compound  symmetry  functional  median of the optical transition energies [eV]
O  Cmcm  r²SCAN+rVV10  2.343
ZnHF  #31  G0W0+BSE  6.307
CsKCa2Bi2  #99  MVS  4.181
YBiCu2Te4  #10  WC  2.716